We ran DFT-PBEsol on Ti2CN4 in P-3m1 and found that its elastic Debye temperature is 423.5 K.
When NbTlOBr₄ in C2, No. 5 (under 4 GPa pressure) is calculated with rVV10, the lowest optical phonon at the zone centre (negative if imaginary) is 37.40 cm⁻¹.
When PbGa₂Br₆ in R3, No. 146 (biaxially strained by -1.5% in the (0001) plane) is calculated with rVV10, the lowest optical phonon at the zone centre (negative if imaginary) is 29.50 cm⁻¹.
When potassium trichloride in R-3m, No. 166 is calculated with DFT (r2SCAN) (remark: without LO-TO splitting), the highest zone-center phonon is 274 cm⁻¹.